Relaxed structures from a DFT study of an ordered monolayer of the phosphonic acid C18H39O3P (R-PO(OH)2 → RPO3H* + ½ H2, R = octadecyl) on bare Ru(0001)

They can include metastable forms, forms that only their symmetry keeps from distorting, and reference structures, such as a clean host or a free molecule. Many lattices were held, and may come from another functional. Learned potentials proposed many of the starting structures, and made any amorphous part.

A slab (36 C, 76 H, 6 O, 2 P and 28 Ru atoms), relaxed in rev-vdW-DF2 with the first 14 atoms held:
148
Lattice="-9.4395 2.3357 0 0 -4.6713 0 0 0 54" pbc="T T F"
Ru -5.394 -3.114 1
Ru -2.697 -3.114 1
Ru 0 -3.114 1
Ru -6.742 -0.779 1
Ru -4.045 -0.779 1
Ru -1.349 -0.779 1
Ru -8.091 1.557 1
Ru -1.349 -3.893 3.126
Ru -8.091 -1.557 3.126
Ru -5.394 -1.557 3.126
Ru -2.697 -1.557 3.126
Ru 0 -1.557 3.126
Ru -6.742 0.779 3.126
Ru -4.045 0.779 3.126
Ru -5.391 -3.116 5.278
Ru -2.702 -3.116 5.264
Ru -9.428 -0.784 5.28
Ru -6.748 -0.781 5.292
Ru -4.049 -0.774 5.267
Ru -1.347 -0.786 5.273
Ru -8.085 1.559 5.292
Ru -1.357 -3.903 7.302
Ru -2.727 -1.56 7.321
Ru -5.374 -1.548 7.34
Ru -9.435 0.767 7.325
Ru -6.714 0.781 7.343
Ru -4.041 0.777 7.291
Ru -8.088 -1.566 7.36
O -1.328 -3.844 9.436
O -2.789 -1.695 9.465
O -8.068 -1.695 9.558
O -0.23 -1.543 9.621
O -6.509 0.896 9.559
O -5.539 -1.449 9.72
H -0.434 -0.547 9.7
H -5.808 -0.458 9.777
P -1.554 -2.426 9.962
P -6.815 -2.37 10.09
H -2.869 0.308 11.46
C -1.634 -2.598 11.743
H -3.762 -2.92 11.934
C -6.846 -2.448 11.909
H -8.087 0.451 11.972
C -2.828 -3.479 12.124
H -0.686 -3.07 12.056
H -5.879 -2.896 12.203
H -1.688 -1.607 12.224
H -6.841 -1.41 12.291
H -8.96 1.943 12.303
C -8.01 1.415 12.506
H -3.897 -1.066 13.328
C -2.748 -3.922 13.578
H -1.778 0.24 13.748
H -4.85 0.328 13.84
H -9.052 -0.643 14.038
C -3.879 -0.181 13.993
C -7.863 1.163 14.018
H -2.733 -3.037 14.243
H -6.896 0.66 14.206
H -0.523 -1.525 14.446
H -7.807 -2.541 14.556
C -8.991 0.305 14.607
H -4.894 -2.451 15.262
C -3.755 -0.62 15.446
H -2.777 -1.121 15.593
H -5.849 -1.048 15.745
C -4.873 -1.547 15.901
H -0.57 -4.187 16.004
C -8.842 -0.03 16.097
H -3.73 0.273 16.099
H -7.869 -0.532 16.265
H -1.502 -2.762 16.465
C -0.528 -3.267 16.621
H -8.805 0.903 16.69
H -5.888 0.891 17.206
C -4.737 -1.955 17.363
H -3.76 -2.455 17.514
H -6.831 -2.368 17.685
C -5.857 -2.872 17.839
H -4.707 -1.049 17.998
H -1.556 -0.813 17.955
C -0.398 -3.658 18.097
H -8.865 -1.827 18.26
H -2.5 0.6 18.428
C -1.525 0.097 18.586
H -0.367 -2.744 18.722
H -6.869 -0.427 19.151
C -5.717 1.398 19.303
H -4.741 0.897 19.453
H -7.812 0.986 19.625
C -6.838 0.482 19.782
H -5.685 -2.365 19.935
H -2.561 -2.134 19.903
C -1.402 -0.309 20.057
H -0.43 -0.815 20.219
H -3.504 -0.723 20.382
C -2.53 -1.227 20.538
H -1.372 -4.073 20.69
H -7.864 -1.735 21.094
C -6.703 0.083 21.247
H -5.729 -0.421 21.401
H -8.8 -0.319 21.573
C -7.828 -0.827 21.727
H -3.566 -3.461 21.855
H -6.669 0.993 21.877
C -2.405 -1.637 22.008
H -1.433 -2.144 22.165
H -4.506 -2.049 22.338
C -3.532 -2.554 22.489
H -2.373 -0.73 22.642
H -8.855 1.621 23.04
C -7.692 -1.231 23.192
H -6.717 -1.734 23.343
H -0.349 -3.971 23.531
C -8.815 -2.145 23.676
H -7.657 -0.322 23.824
H -4.569 -0.112 23.818
C -3.399 -2.964 23.958
H -2.427 -3.473 24.109
H -5.498 1.306 24.306
C -4.525 0.797 24.45
H -3.359 -2.056 24.59
H -0.413 -2.024 25.001
C -8.667 2.118 25.139
H -7.695 1.604 25.276
H -1.322 -0.601 25.509
C -0.353 -1.121 25.638
H -8.613 -1.647 25.772
H -5.574 -1.412 25.804
C -4.38 0.393 25.918
H -3.412 -0.127 26.06
H -6.477 0.02 26.296
C -5.509 -0.501 26.43
H -4.322 -3.367 26.544
H -1.426 -3.335 26.969
C -0.191 -1.541 27.099
H -8.666 0.268 27.216
H -2.293 -1.896 27.542
C -1.33 -2.43 27.592
H -0.119 -0.639 27.735
H -6.628 -2.667 27.8
C -5.349 -0.901 27.898
H -4.396 -1.446 28.022
C -6.501 -1.762 28.416
H -7.455 -1.209 28.387
H -5.258 0.011 28.516
H -1.179 -2.752 28.634
H -6.334 -2.082 29.455

A slab (36 C, 76 H, 6 O, 2 P and 28 Ru atoms), relaxed in rev-vdW-DF2 with the first 14 atoms held:
148
Lattice="-9.4395 2.3357 0 0 -4.6713 0 0 0 54" pbc="T T F"
Ru -5.394 -3.114 1
Ru -2.697 -3.114 1
Ru 0 -3.114 1
Ru -6.742 -0.779 1
Ru -4.045 -0.779 1
Ru -1.349 -0.779 1
Ru -8.091 1.557 1
Ru -1.349 -3.893 3.126
Ru -8.091 -1.557 3.126
Ru -5.394 -1.557 3.126
Ru -2.697 -1.557 3.126
Ru 0 -1.557 3.126
Ru -6.742 0.779 3.126
Ru -4.045 0.779 3.126
Ru -5.402 -3.11 5.288
Ru -2.697 -3.118 5.266
Ru -0.005 -3.115 5.27
Ru -6.745 -0.78 5.291
Ru -4.055 -0.786 5.279
Ru -1.348 -0.781 5.265
Ru -8.091 1.554 5.279
Ru -1.351 -3.892 7.288
Ru -8.123 -1.566 7.326
Ru -2.672 -1.556 7.321
Ru -0.032 -1.563 7.331
Ru -6.757 0.774 7.345
Ru -4.033 0.782 7.317
Ru -5.4 -1.561 7.357
O -2.642 -1.351 9.426
O -8.338 -1.692 9.476
O -6.751 0.892 9.549
O -5.259 -1.56 9.557
O -4.134 0.705 9.575
H -5.1 1.012 9.692
H -8.945 -0.323 9.849
O -9.239 0.661 9.898
P -3.971 -0.87 9.985
P -7.974 1.626 10.098
H -2.31 -2.424 11.726
C -7.745 -2.653 11.845
H -7.011 -1.828 11.796
C -3.726 -0.785 11.77
H -3.075 0.099 11.872
H -8.694 -2.214 12.205
H -4.676 -0.536 12.272
H -6.467 0.331 12.271
C -3.026 -1.974 12.437
H -3.763 -2.752 12.703
C -7.228 0.935 12.795
H -8.041 0.241 13.076
H -1.555 -0.72 13.362
H -5.853 -2.358 13.703
C -2.288 -1.488 13.682
H -0.851 -3.105 13.847
C -6.605 1.573 14.04
H -3.001 -0.959 14.345
C -1.555 -2.547 14.498
H -5.204 -0.023 14.456
H -7.376 -2.511 14.578
H -2.272 -3.295 14.888
C -5.928 0.606 15.01
H -0.075 -1.165 15.238
H -6.672 -0.094 15.437
H -4.494 -2.598 15.681
C -0.794 -1.9 15.652
H -8.768 -1.128 15.98
C -5.194 -3.33 16.132
H -1.505 -1.305 16.26
H -3.694 -0.176 16.501
C -0.047 -2.86 16.571
H -5.92 -2.727 16.713
H -0.755 -3.585 17.017
C -4.417 0.43 17.082
H -8.052 0.956 17.216
H -5.107 -0.297 17.552
H -2.993 -2.73 17.688
C -8.743 0.221 17.676
H -7.235 -1.284 18.051
C -3.669 -3.467 18.167
H -0.03 -1.511 18.257
H -2.133 -0.278 18.53
C -7.96 -0.676 18.628
H -4.393 -2.867 18.754
H -8.644 -1.401 19.109
C -2.862 0.318 19.115
H -6.548 0.854 19.212
H -3.534 -0.419 19.595
H -1.451 -2.823 19.708
C -7.218 0.119 19.699
H -5.679 -1.352 20.079
C -2.12 -3.562 20.192
H -7.948 0.721 20.277
H -0.574 -0.362 20.561
C -6.408 -0.748 20.657
H -2.849 -2.967 20.776
C -1.305 0.234 21.144
H -7.076 -1.48 21.152
H -5.006 0.801 21.22
H -1.972 -0.504 21.63
H -9.343 -0.558 21.726
C -5.667 0.064 21.717
H -4.114 -1.392 22.094
C -0.565 -3.636 22.214
H -6.399 0.662 22.296
H -8.448 1.913 22.585
C -4.846 -0.795 22.674
H -1.297 -3.043 22.799
C -9.182 -2.166 23.168
H -5.507 -1.532 23.169
H -3.449 0.759 23.243
H -7.791 -0.61 23.744
H -0.403 -0.572 23.657
C -4.107 0.018 23.736
H -2.545 -1.431 24.108
C -8.446 -1.356 24.234
H -4.841 0.61 24.317
H -6.873 -2.795 24.612
C -3.285 -0.845 24.69
H -9.183 -0.768 24.817
C -7.617 -2.212 25.191
H -3.945 -1.592 25.172
H -1.903 -3.959 25.287
H -8.271 1.71 25.677
H -6.251 -0.637 25.775
C -2.559 -0.04 25.766
H -0.978 -1.47 26.133
C -6.899 -1.391 26.262
H -3.302 0.539 26.35
H -5.303 -2.802 26.652
C -1.734 -0.907 26.716
H -7.648 -0.814 26.84
C -6.065 -2.235 27.225
H -2.387 -1.672 27.177
H -0.39 -4.009 27.35
H -6.71 -2.997 27.702
H -4.725 -0.65 27.83
C -1.034 -0.108 27.815
H -8.874 0.793 28.197
C -5.372 -1.409 28.309
H -1.793 -4.226 28.399
H -3.769 -2.828 28.735
C -0.203 -0.981 28.755
H -6.135 -0.841 28.874
C -4.545 -2.258 29.274
H -0.836 -1.718 29.276
H -9.127 1.957 29.52
H -5.179 -2.987 29.805
H -4.039 -1.637 30.031

A slab (36 C, 76 H, 6 O, 2 P and 28 Ru atoms), relaxed in rev-vdW-DF2 with the first 14 atoms held:
148
Lattice="-9.4395 2.3357 0 0 -4.6713 0 0 0 54" pbc="T T F"
Ru -5.394 -3.114 1
Ru -2.697 -3.114 1
Ru 0 -3.114 1
Ru -6.742 -0.779 1
Ru -4.045 -0.779 1
Ru -1.349 -0.779 1
Ru -8.091 1.557 1
Ru -1.349 -3.893 3.126
Ru -8.091 -1.557 3.126
Ru -5.394 -1.557 3.126
Ru -2.697 -1.557 3.126
Ru 0 -1.557 3.126
Ru -6.742 0.779 3.126
Ru -4.045 0.779 3.126
Ru -5.39 -3.11 5.278
Ru -2.695 -3.121 5.276
Ru 0 -3.118 5.276
Ru -6.739 -0.78 5.281
Ru -4.047 -0.779 5.277
Ru -1.347 -0.78 5.273
Ru -8.087 1.554 5.282
Ru -1.347 -3.899 7.303
Ru -8.097 -1.558 7.343
Ru -5.39 -1.57 7.308
Ru -2.683 -1.572 7.328
Ru -0.013 -1.552 7.33
Ru -6.731 0.778 7.334
Ru -4.052 0.763 7.345
O -2.611 -1.575 9.468
O -4.18 0.492 9.469
O -6.759 0.698 9.452
O -8.257 -1.418 9.584
O -9.31 0.884 9.617
H -9.113 1.877 9.742
H -2.064 -2.989 10.022
P -7.987 0.021 10.027
P -3.053 -0.266 10.147
O -1.795 -3.944 10.278
H -4.245 -1.673 11.535
C -3.552 -0.845 11.784
C -7.893 0.201 11.818
H -0.466 -2.986 12.004
H -7.805 1.295 11.963
H -6.924 -0.225 12.119
H -2.665 -1.312 12.249
H -4.97 0.741 12.194
C -9.053 -0.379 12.649
C -4.24 0.123 12.747
H -8.72 -1.321 13.119
H -3.504 0.821 13.184
H -0.558 -0.868 13.261
H -5.668 -1.364 13.384
C -0.091 -1.751 13.74
C -4.948 -0.664 13.856
H -1.922 -2.826 14.139
H -8.659 0.97 14.305
H -4.214 -1.312 14.373
H -6.322 0.932 14.374
C -1.074 -2.397 14.711
C -5.685 0.187 14.888
H -0.582 -3.257 15.204
H -7.314 -1.192 15.236
H -2.162 -0.613 15.291
H -4.953 0.772 15.478
C -1.625 -1.45 15.778
C -6.544 -0.659 15.831
H -3.366 -2.657 16.183
H -5.916 -1.45 16.287
H -0.784 -0.989 16.335
H -7.83 0.956 16.492
C -2.556 -2.164 16.756
C -7.225 0.142 16.938
H -8.885 -1.216 17.234
H -2.001 -2.985 17.25
H -3.759 -0.455 17.336
H -6.452 0.646 17.552
C -3.183 -1.267 17.823
C -8.109 -0.713 17.846
H -4.885 -2.548 18.178
H -7.502 -1.525 18.29
H -2.383 -0.767 18.404
H -9.39 0.899 18.52
C -4.094 -2.047 18.771
C -8.785 0.083 18.962
H -3.513 -2.863 19.243
H -1.004 -3.611 19.261
H -5.341 -0.387 19.397
H -8.008 0.583 19.574
C -0.229 -3.106 19.871
C -4.751 -1.201 19.862
H -6.433 -2.522 20.179
H -9.062 -1.581 20.319
H -1.509 -1.489 20.535
H -3.965 -0.702 20.463
C -5.651 -2.023 20.786
C -0.908 -2.305 20.982
H -5.058 -2.841 21.241
H -2.572 -3.655 21.275
H -6.914 -0.389 21.441
H -0.132 -1.805 21.597
C -1.798 -3.153 21.889
C -6.32 -1.207 21.892
H -7.999 -2.539 22.19
H -1.196 -3.967 22.339
H -3.079 -1.537 22.55
H -5.539 -0.712 22.503
C -7.217 -2.047 22.802
C -2.478 -2.351 22.998
H -6.622 -2.868 23.248
H -4.143 0.971 23.29
H -8.476 -0.416 23.473
H -1.703 -1.851 23.613
C -3.367 -3.201 23.905
C -7.884 -1.241 23.917
H -0.128 -0.234 24.212
H -2.765 0.654 24.35
H -7.102 -0.753 24.532
H -4.645 -1.585 24.575
C -8.784 -2.08 24.825
C -4.044 -2.403 25.019
H -5.726 0.941 25.307
H -8.192 1.768 25.27
H -0.602 -2.784 25.489
H -3.267 -1.907 25.634
C -0.007 -3.604 25.937
C -4.934 -3.257 25.921
H -1.685 -0.263 26.258
H -4.339 0.58 26.34
H -8.661 -0.774 26.542
H -6.153 -1.62 26.644
C -0.901 -4.432 26.86
C -5.583 -2.473 27.062
H -0.307 -0.574 27.319
H -7.294 0.904 27.298
H -2.159 -2.794 27.496
H -4.791 -2.027 27.696
C -6.507 1.35 27.936
C -1.567 -3.604 27.96
H -3.264 -0.258 28.311
H -5.936 0.499 28.352
H -0.783 -3.101 28.559
H -7.744 -1.684 28.682
C -2.461 0.238 28.882
C -7.156 -2.532 29.072
H -1.883 -0.551 29.392
H -2.937 -3.81 29.655
H -7.832 1.509 29.67
H -6.393 -2.119 29.753

A slab (18 C, 38 H, 3 O, 1 P and 16 Ru atoms), relaxed in rev-vdW-DF2 with the first 8 atoms held:
76
Lattice="-5.394 0 0 0 -4.6713 0 0 0 54" pbc="T T F"
Ru -2.697 -3.114 1
Ru 0 -3.114 1
Ru -4.045 -0.779 1
Ru -1.349 -0.779 1
Ru -4.045 -3.893 3.126
Ru -1.349 -3.893 3.126
Ru -2.697 -1.557 3.126
Ru 0 -1.557 3.126
Ru -5.392 -3.125 5.271
Ru -2.697 -3.116 5.27
Ru -4.044 -0.784 5.268
Ru -1.355 -0.78 5.268
Ru -4.017 -3.899 7.339
Ru -1.368 -3.897 7.336
Ru -2.698 -1.559 7.292
Ru -0.011 -1.567 7.317
O -3.975 -3.708 9.493
O -0.179 -1.652 9.495
O -1.124 -3.976 9.732
H -0.853 -0.296 9.771
P -5.23 -3.048 10.038
H -3.575 -1.32 11.471
C -5.073 -2.864 11.825
H -2.925 -2.852 12.062
H -0.557 -2.285 12.162
C -3.763 -2.143 12.189
H -5.13 -3.857 12.305
H -2.066 -0.306 13.247
C -3.781 -1.575 13.609
H -4.562 -0.794 13.678
C -2.437 -0.989 14.039
H -1.692 -1.806 14.114
H -4.085 -2.362 14.326
H -0.661 -3.805 15.024
H -3.186 -4.05 15.272
C -2.492 -0.235 15.367
C -1.126 -4.404 15.834
H -0.452 -0.597 15.995
H -2.929 -0.889 16.147
H -4.701 -2.538 16.784
H -1.83 -2.677 16.931
C -1.186 -3.56 17.107
C -5.207 -3.1 17.595
H -4.57 -3.985 17.789
H -1.686 -4.139 17.909
H -3.365 -1.243 18.536
H -0.495 -1.336 18.646
C -5.266 -2.229 18.848
C -3.89 -1.788 19.346
H -3.271 -2.682 19.556
H -0.395 -2.781 19.654
H -2.046 -4.593 20.279
H -4.568 -0.011 20.379
C -3.949 -0.904 20.59
C -2.573 -0.465 21.088
H -1.954 -1.359 21.3
H -4.476 -1.447 21.401
H -0.73 -3.264 22.036
H -3.251 -3.359 22.122
C -2.633 -4.253 22.333
C -1.259 -3.816 22.839
H -0.64 -0.04 23.044
H -3.164 -0.126 23.14
H -4.827 -1.932 23.811
H -1.947 -2.053 23.889
C -1.325 -2.946 24.093
C -5.347 -2.506 24.604
H -4.719 -3.398 24.788
H -1.852 -3.5 24.894
H -3.5 -0.646 25.607
H -0.647 -0.771 25.693
C -0.018 -1.662 25.878
C -4.034 -1.229 26.376
H -3.407 -2.103 26.617
H -0.535 -2.239 26.668
H -4.104 -0.605 27.281

A slab (18 C, 38 H, 3 O, 1 P and 16 Ru atoms), relaxed in rev-vdW-DF2 with the first 8 atoms held:
76
Lattice="2.697 4.6713 0 -2.697 4.6713 0 0 0 54" pbc="T T F"
Ru 0 1.557 1
Ru -1.348 3.893 1
Ru 1.348 3.893 1
Ru 0 6.228 1
Ru 0 3.114 3.126
Ru -1.349 5.45 3.126
Ru 1.348 5.45 3.126
Ru 0 7.786 3.126
Ru 0.004 1.56 5.281
Ru -1.344 3.889 5.272
Ru 1.35 3.894 5.273
Ru -0.008 6.232 5.267
Ru -1.354 5.43 7.33
Ru 1.334 5.472 7.316
Ru 0.005 7.783 7.286
Ru 0.015 3.111 7.351
O -1.485 5.302 9.473
O 0.148 3.01 9.6
O 1.347 5.642 9.637
H 1.081 4.706 9.865
P 0.139 1.546 10.037
H 0.306 8.597 11.626
C 0.248 1.418 11.837
H -1.405 6.367 12.069
H -0.404 2.177 12.303
H 1.548 4.536 12.439
C 2.643 4.674 12.359
H 0.379 6.923 13.532
H -0.988 4.452 13.578
C -2.087 4.397 13.71
C 0.241 7.708 14.302
H -2.345 5.197 14.432
H -0.839 7.694 14.551
H -0.562 2.655 15.27
H 0.736 5.207 15.357
C 1.059 7.34 15.539
C 0.674 5.988 16.141
H -1.745 3.46 16.306
H -0.389 6.015 16.454
H -0.092 0.871 17.008
H 1.183 3.453 17.149
C 1.545 5.58 17.329
C 1.154 4.232 17.936
H 1.496 6.364 18.11
H 0.1 4.276 18.276
H 0.4 8.424 18.76
H -1.046 6.357 18.938
C 2.045 3.809 19.104
C -1.051 7.139 19.722
H 2.026 4.593 19.885
H 0.599 2.528 20.08
H 0.901 6.646 20.514
H -0.547 4.586 20.72
C -0.145 6.709 20.876
C -0.542 5.372 21.501
H -0.145 7.494 21.657
H -1.586 5.437 21.869
H 1.415 4.874 22.278
H -0.028 2.819 22.511
C 0.373 4.943 22.649
C -0.023 3.611 23.285
H 0.383 5.733 23.425
H -1.066 3.678 23.653
H -0.761 7.802 24.07
H 0.512 1.066 24.309
C 0.892 3.194 24.437
C 0.502 1.863 25.078
H 0.894 3.987 25.21
H -0.545 1.922 25.437
H -0.244 6.066 25.883
H -1.686 3.984 26.135
C -1.29 6.129 26.242
C -1.697 4.8 26.877
H -1.3 6.927 27.006
H -0.022 0.185 27.288
H -1.022 4.515 27.7

A slab (18 C, 38 H, 3 O, 1 P and 16 Ru atoms), relaxed in rev-vdW-DF2 with the first 8 atoms held:
76
Lattice="-5.394 0 0 0 -4.6713 0 0 0 54" pbc="T T F"
Ru -2.697 -3.114 1
Ru 0 -3.114 1
Ru -4.045 -0.779 1
Ru -1.349 -0.779 1
Ru -4.045 -3.893 3.126
Ru -1.349 -3.893 3.126
Ru -2.697 -1.557 3.126
Ru 0 -1.557 3.126
Ru -5.39 -3.112 5.264
Ru -2.702 -3.124 5.271
Ru -4.051 -0.785 5.272
Ru -1.343 -0.789 5.268
Ru -1.333 -3.891 7.311
Ru -5.389 -1.567 7.295
Ru -2.691 -1.573 7.322
Ru -4.061 -3.896 7.351
O -2.602 -1.511 9.448
O -3.994 -4.001 9.609
O -1.421 -3.893 9.571
H -0.503 -4.211 9.801
P -2.741 -0.108 10.008
H -0.877 -1.557 11.404
C -2.579 -0.261 11.796
H -3.383 -0.952 12.102
C -1.202 -0.835 12.178
H -0.453 -0.02 12.186
H -2.773 -3.959 12.275
H -4.798 -2.654 13.096
H -1.919 -2.395 13.483
C -1.208 -1.548 13.529
C -5.224 -2.064 13.934
H -4.54 -1.206 14.084
H -1.599 -0.873 14.314
H -3.375 -3.94 14.814
H -0.5 -3.802 15.03
C -5.245 -2.921 15.196
C -3.86 -3.385 15.642
H -3.218 -2.503 15.83
H -0.327 -2.351 16.018
H -1.992 -0.569 16.545
H -4.516 -0.49 16.689
C -3.895 -4.267 16.888
C -2.511 -0.032 17.364
H -1.893 -3.809 17.574
H -4.409 -3.722 17.705
H -0.649 -1.895 18.259
H -3.173 -1.818 18.39
C -2.553 -0.925 18.602
C -1.171 -1.366 19.081
H -0.553 -0.473 19.3
H -3.072 -0.391 19.421
H -4.707 -3.24 19.975
H -1.834 -3.161 20.092
C -1.217 -2.269 20.312
C -5.23 -2.708 20.795
H -4.613 -1.814 21.01
H -1.741 -1.74 21.133
H -3.374 -4.583 21.703
H -0.5 -4.498 21.815
C -5.277 -3.604 22.031
C -3.897 -4.043 22.518
H -3.278 -3.149 22.727
H -0.407 -3.07 22.847
H -2.051 -1.253 23.456
H -4.567 -1.151 23.552
C -3.949 -0.257 23.762
C -2.571 -0.693 24.259
H -1.949 -4.469 24.45
H -4.474 -4.386 24.573
H -0.694 -2.536 25.236
H -3.237 -2.45 25.329
C -2.621 -1.553 25.523
C -1.235 -1.97 26.013
H -0.62 -1.09 26.262
H -3.145 -0.993 26.32
H -1.293 -2.606 26.911

A slab (18 C, 38 H, 3 O, 1 P and 20 Ru atoms), relaxed in rev-vdW-DF2 with the first 10 atoms held:
80
Lattice="-6.7425 -2.3357 0 0 -4.6713 0 0 0 54" pbc="T T F"
Ru -4.045 -5.45 1
Ru -5.394 -3.114 1
Ru -2.697 -3.114 1
Ru 0 -3.114 1
Ru -1.349 -0.779 1
Ru -5.394 -6.228 3.126
Ru -4.045 -3.893 3.126
Ru -1.349 -3.893 3.126
Ru -2.697 -1.557 3.126
Ru 0 -1.557 3.126
Ru -6.738 -5.458 5.277
Ru -4.042 -5.456 5.272
Ru -5.393 -3.119 5.279
Ru -2.698 -3.12 5.271
Ru -1.347 -0.782 5.275
Ru -4.01 -3.894 7.312
Ru -2.719 -1.558 7.308
Ru -0.01 -1.57 7.33
Ru -5.345 -6.236 7.365
Ru -1.389 -3.903 7.356
O -5.317 -6.041 9.54
O -0.18 -1.656 9.488
O -1.131 -3.986 9.708
H -0.855 -0.306 9.758
P -6.591 -5.385 10.049
H -5.27 -3.467 11.6
H -3.675 -5.368 11.833
C -6.575 -5.203 11.833
H -0.837 -2.478 12.079
H -6.495 -6.201 12.296
C -5.474 -4.258 12.346
C -4.166 -4.95 12.732
H -2.918 -3.183 12.762
H -5.865 -3.747 13.244
H -1.376 -5.085 13.305
H -4.394 -5.805 13.398
C -3.233 -3.982 13.461
C -2.007 -4.631 14.096
H -3.808 -3.473 14.261
H -0.911 -2.772 14.301
H -2.33 -5.469 14.743
H -6.052 -2.373 14.72
C -1.18 -3.645 14.922
C -6.655 -6.58 15.524
H -5.492 -4.757 15.553
H -1.813 -3.242 15.737
H -3.941 -2.001 16.088
H -0.181 -0.396 16.213
C -5.786 -5.56 16.256
C -4.533 -6.171 16.879
H -3.357 -4.356 16.881
H -6.383 -5.065 17.047
H -1.809 -1.594 17.445
C -3.653 -5.149 17.594
H -4.826 -2.296 17.589
H -1.221 -3.947 18.246
C -2.406 -1.088 18.229
H -4.248 -4.641 18.378
H -6.432 -3.527 18.819
H -2.708 -1.883 18.938
C -1.53 -4.74 18.953
H -5.817 -5.905 19.645
C -0.293 -0.689 19.6
H -2.132 -4.231 19.73
H -4.357 -3.212 20.22
C -6.153 -6.694 20.345
H -0.608 -1.489 20.296
H -3.68 -5.588 21.038
C -4.939 -2.68 20.998
H -0.01 -3.84 21.119
H -2.241 -2.917 21.53
H -5.284 -3.462 21.702
C -4.015 -1.71 21.734
C -2.793 -2.403 22.339
H -1.483 -0.658 22.406
H -4.581 -5.864 22.533
H -3.132 -3.2 23.026
C -1.847 -1.455 23.075
H -0.969 -1.99 23.471
H -2.353 -0.968 23.924

A slab (18 C, 38 H, 3 O, 1 P and 20 Ru atoms), relaxed in rev-vdW-DF2 with the first 10 atoms held:
80
Lattice="-6.7425 -2.3357 0 0 -4.6713 0 0 0 54" pbc="T T F"
Ru -4.045 -5.45 1
Ru -5.394 -3.114 1
Ru -2.697 -3.114 1
Ru 0 -3.114 1
Ru -1.349 -0.779 1
Ru -5.394 -6.228 3.126
Ru -4.045 -3.893 3.126
Ru -1.349 -3.893 3.126
Ru -2.697 -1.557 3.126
Ru 0 -1.557 3.126
Ru -6.741 -5.457 5.277
Ru -4.044 -5.458 5.272
Ru -5.393 -3.115 5.28
Ru -2.695 -3.122 5.27
Ru -1.344 -0.787 5.275
Ru -6.723 -3.906 7.343
Ru -4.029 -3.892 7.313
Ru -2.734 -1.56 7.31
Ru -5.346 -6.236 7.355
Ru -1.387 -3.905 7.352
O -6.614 -3.996 9.503
O -1.477 -3.713 9.478
H -5.995 -2.62 9.911
O -5.716 -6.306 9.969
P -0.268 -3.023 10.103
H -1.934 -1.045 11.26
H -2.796 -2.557 11.524
C -0.656 -2.71 11.835
C -1.98 -1.928 11.925
H -6.561 -4.472 12.269
H -0.718 -3.67 12.378
H -3.618 -4.534 12.745
H -4.457 -6.055 13.068
C -2.313 -1.482 13.347
C -3.642 -5.401 13.436
H -1.502 -0.835 13.735
H -2.343 -2.363 14.02
H -5.268 -3.297 14.274
H -6.11 -4.811 14.636
C -3.959 -4.921 14.853
C -5.279 -4.16 14.971
H -3.134 -4.274 15.21
H -3.977 -5.791 15.54
H -0.126 -4.366 15.809
H -0.976 -1.203 16.167
C -5.569 -3.662 16.387
C -0.142 -0.558 16.506
H -4.736 -3.018 16.726
H -5.585 -4.526 17.082
H -1.728 -3.095 17.342
H -2.581 -4.603 17.695
C -0.432 -4.73 17.92
C -1.747 -3.959 18.037
H -6.341 -6.422 18.261
H -0.451 -0.921 18.616
H -3.335 -1.825 18.884
H -4.187 -3.334 19.231
C -2.038 -3.463 19.453
C -3.353 -2.692 19.574
H -1.203 -2.822 19.796
H -2.058 -4.329 20.145
H -4.945 -5.237 20.445
H -5.789 -2.083 20.781
C -3.639 -2.205 20.994
C -4.956 -6.112 21.127
H -2.804 -1.563 21.337
H -3.651 -3.074 21.681
H -6.566 -4.009 22.018
H -0.653 -3.201 22.341
C -5.244 -5.64 22.553
C -6.569 -4.889 22.693
H -4.415 -4.992 22.902
H -5.248 -1.844 23.232
H -1.479 -5.137 23.598
H -2.294 -2.004 23.958
C -0.119 -2.093 24.122
C -1.452 -1.355 24.251
H -6.038 -3.779 24.471
H -0.117 -2.973 24.792
H -1.632 -1.018 25.284

A slab (18 C, 38 H, 3 O, 1 P and 20 Ru atoms), relaxed in rev-vdW-DF2 with the first 10 atoms held:
80
Lattice="-6.7425 -2.3357 0 0 -4.6713 0 0 0 54" pbc="T T F"
Ru -4.045 -5.45 1
Ru -5.394 -3.114 1
Ru -2.697 -3.114 1
Ru 0 -3.114 1
Ru -1.349 -0.779 1
Ru -5.394 -6.228 3.126
Ru -4.045 -3.893 3.126
Ru -1.349 -3.893 3.126
Ru -2.697 -1.557 3.126
Ru 0 -1.557 3.126
Ru -4.041 -5.456 5.267
Ru -5.396 -3.12 5.27
Ru -2.692 -3.112 5.282
Ru -0.006 -3.121 5.277
Ru -1.349 -0.779 5.275
Ru -5.336 -6.233 7.311
Ru -6.711 -3.893 7.338
Ru -4.037 -3.884 7.322
Ru -2.735 -1.558 7.324
Ru -1.372 -3.897 7.381
O -6.37 -3.579 9.376
O -1.391 -4 9.552
P -0.661 -0.506 10.244
H -1.636 -2.474 10.319
O -1.716 -1.575 10.777
H -6.104 -5.856 11.208
H -4.816 -3.441 11.398
C -6.521 -6.79 11.632
C -5.38 -2.961 12.219
H -4.05 -5.947 12.359
H -0.512 -4.153 12.401
H -2.693 -3.339 12.837
H -5.786 -3.773 12.851
C -4.432 -2.073 13.025
C -3.242 -2.807 13.638
H -1.938 -1.092 13.626
H -4.999 -6.233 13.829
H -3.596 -3.584 14.342
H -0.508 -3.057 14.279
C -2.298 -1.842 14.356
H -6.59 -3.073 15.019
C -1.101 -2.503 15.033
H -2.872 -1.274 15.115
H -5.133 -5.023 15.677
C -0.196 -1.499 15.745
H -1.454 -3.264 15.756
C -5.731 -4.471 16.428
H -4.492 -2.695 16.41
H -0.79 -0.943 16.497
H -3.027 -4.642 17.058
C -4.834 -3.458 17.137
H -6.076 -5.232 17.155
C -3.622 -4.092 17.815
H -2.381 -2.319 17.798
H -5.429 -2.908 17.893
H -0.914 -4.264 18.446
H -3.963 -4.856 18.541
C -2.723 -3.081 18.524
C -1.513 -3.719 19.203
H -0.266 -1.948 19.208
H -3.319 -2.531 19.279
H -5.559 -6.241 19.857
H -1.858 -4.488 19.921
C -0.618 -2.713 19.926
C -6.158 -5.695 20.613
H -4.905 -3.929 20.632
H -1.219 -2.167 20.679
H -6.513 -6.461 21.328
C -5.258 -4.699 21.344
H -3.464 -1.232 21.256
C -4.055 -5.358 22.019
H -2.79 -3.606 22.034
H -5.852 -4.158 22.106
H -4.41 -6.128 22.73
C -3.142 -4.372 22.749
H -1.325 -0.906 22.667
C -1.942 -5.047 23.412
H -3.732 -3.828 23.51
H -1.293 -4.315 23.92
H -2.265 -1.118 24.161
